DFT results

| crystal | case | method | remark | Co 2p3/2 BE shift from the substrate signal [eV] |
|---|---|---|---|---|
| bare (0001)-oriented cobalt surface | surface Co atom (bonded to 9 Co, and to Mg of the adsorbate; 0.1 Å below the adsorbate-free surface's top heavy atom; one of 3 alike) beside intact adsorbed MgCp2, areal coverage of 1.19 per square nanometer | PBEsol ΔSCF on r2SCAN+rVV10 geometries | its lab check passed, but had no case like this; partly dissociated, with a bond stretched by over 18%; at best metastable, as a reacted form is lower; about the mean of a spin-split line | -0.15 |